## ReCrS₆ (space group P4/m)
MACE-MPA-0 (machine-learned potential) results
elastic constant C11: 118.8 GPa
elastic constant C12: 38.76 GPa
elastic constant C13: 49.36 GPa
elastic constant C33: 264.3 GPa
elastic constant C44: -10.63 GPa

## BiTlCa (space group F4̄3m)
PET-MAD-S 1.6 (machine-learned potential) results
elastic constant C11: 26.14 GPa
elastic constant C12: 41.82 GPa
elastic constant C44: -14.58 GPa

## PbHgSe2 (space group P-4m2)
DFT-PBE results
remark: doubtful: the cell is unstable against strain in DFT
elastic constant C11: 44.64 GPa
elastic constant C12: 26.33 GPa
elastic constant C13: 32.77 GPa
elastic constant C33: 44.19 GPa
elastic constant C44: -15.60 GPa

## Pd₃P (space group I4̄)
PET-OMat-S (machine-learned potential) results
elastic constant C11: 147.4 GPa
elastic constant C12: 194.2 GPa
elastic constant C13: 140.5 GPa
elastic constant C33: 201.7 GPa
elastic constant C44: 27.17 GPa

## Na₂O (space group Pn3̄m), on the lattice of Ag2O
optB88-vdW results
elastic constant C11: 40.42 GPa
elastic constant C12: 56.49 GPa
elastic constant C44: 9.35 GPa

## HfLa₂Ca (space group P3̄m1)
PET-OMAD-S (machine-learned potential) results
elastic constant C11: -36.65 GPa
elastic constant C12: 114.8 GPa
elastic constant C13: 17.14 GPa
elastic constant C33: 56.32 GPa
elastic constant C44: -5.42 GPa

## LuLaO₃ (space group P3̄m1)
MACE-MPA-0 (machine-learned potential) results
elastic constant C11: 179.3 GPa
elastic constant C12: 152.7 GPa
elastic constant C13: 83.75 GPa
elastic constant C33: 159.7 GPa
elastic constant C44: 56.84 GPa

## ScCuTe₂ (space group R3̄m)
PET-MAD-S 1.6 (machine-learned potential) results
elastic constant C11: 88.28 GPa
elastic constant C12: 58.52 GPa
elastic constant C13: 40.45 GPa
elastic constant C33: 96.33 GPa
elastic constant C44: -9.03 GPa

## Al₃InC₃ (space group P6̄m2)
PET-MAD-S 1.6 (machine-learned potential) results
elastic constant C11: 234.4 GPa
elastic constant C12: 110.8 GPa
elastic constant C13: 46.49 GPa
elastic constant C33: 273.2 GPa
elastic constant C44: -3.11 GPa

## cubic VO
DFT (LDA) results
remark: doubtful: the cell is unstable against strain in DFT
elastic constant C11: 575.6 GPa
elastic constant C12: 163.2 GPa
elastic constant C44: -68.31 GPa

## MnSrS₃ (space group P6₃mc)
MACE-MPA-0 (machine-learned potential) results
elastic constant C11: -191.4 GPa
elastic constant C12: 303.9 GPa
elastic constant C13: 20.89 GPa
elastic constant C33: 66.36 GPa
elastic constant C44: -14.62 GPa

## Co₆WTa (space group P6̄m2)
EAM (force field) results
elastic constant C11: 128.1 GPa
elastic constant C12: 388.0 GPa
elastic constant C13: 144.1 GPa
elastic constant C33: 355.1 GPa
elastic constant C44: 47.15 GPa

## SbAlPAs (space group P3m1)
PBE+D3 results
remark: doubtful: the cell is unstable against strain in DFT
elastic constant C11: 99.65 GPa
elastic constant C12: 34.79 GPa
elastic constant C13: 11.76 GPa
elastic constant C33: 35.75 GPa
elastic constant C44: -17.04 GPa

## LuYO₃ (space group R3̄c)
MACE-MPA-0 (machine-learned potential) results
elastic constant C11: -1914 GPa
elastic constant C12: 2347 GPa
elastic constant C13: 65.56 GPa
elastic constant C33: 172.5 GPa
elastic constant C44: 55.09 GPa

## TiGe (space group F4̄3m)
DFT-PBEsol results
remark: doubtful: the cell is unstable against strain in DFT
elastic constant C11: 50.40 GPa
elastic constant C12: 70.26 GPa
elastic constant C44: -19.44 GPa

## In₂O₃ (space group R3̄m)
PET-OMAD-S (machine-learned potential) results
elastic constant C11: 173.2 GPa
elastic constant C12: 145.5 GPa
elastic constant C13: -0.34 GPa
elastic constant C33: 7.52 GPa
elastic constant C44: -5.70 GPa

## Ni (space group I4/mmm)
SevenNet-l3i5 (machine-learned potential) results
remark: doubtful: the cell is unstable against strain in DFT
elastic constant C11: 171.9 GPa
elastic constant C12: 244.4 GPa
elastic constant C13: 190.9 GPa
elastic constant C33: 276.2 GPa
elastic constant C44: 125.3 GPa

## K5CuS3 (space group P-62m)
PET-MAD-S 1.6+D3(BJ) (machine-learned potential) results
elastic constant C11: 35.32 GPa
elastic constant C12: 27.89 GPa
elastic constant C13: -0.60 GPa
elastic constant C33: 30.26 GPa
elastic constant C44: -1.62 GPa

## W (space group Fm-3m)
DFT-PBEsol results
remark: doubtful: the cell is unstable against strain in DFT
elastic constant C11: 80.09 GPa
elastic constant C12: 415.8 GPa
elastic constant C44: -133.5 GPa

## Cr₄C₃N (space group Pm3̄m)
SevenNet-0 (machine-learned potential) results
remark: not the ground state
elastic constant C11: 379.1 GPa
elastic constant C12: 144.8 GPa
elastic constant C44: -9.90 GPa

## PdBr₂ (space group R3̄m)
rev-vdW-DF2 results
remark: doubtful: the cell is unstable against strain in DFT
elastic constant C11: 43.97 GPa
elastic constant C12: 38.89 GPa
elastic constant C13: 22.27 GPa
elastic constant C33: 43.36 GPa
elastic constant C44: -16.13 GPa

## Fe2CoAu (space group P4/mmm)
DFT-PBE results
remark: doubtful: the cell is unstable against strain in DFT
elastic constant C11: 157.6 GPa
elastic constant C12: 183.5 GPa
elastic constant C13: 137.7 GPa
elastic constant C33: 206.0 GPa
elastic constant C44: 86.77 GPa

## β-Ti
DFT-PBEsol results
remark: doubtful: the cell is unstable against strain in DFT
elastic constant C11: 100.9 GPa
elastic constant C12: 119.3 GPa
elastic constant C44: 39.49 GPa

## bcc Ru
DFT (r2SCAN) results
remark: doubtful: the cell is unstable against strain in DFT
elastic constant C11: 64.65 GPa
elastic constant C12: 428.9 GPa
elastic constant C44: 186.5 GPa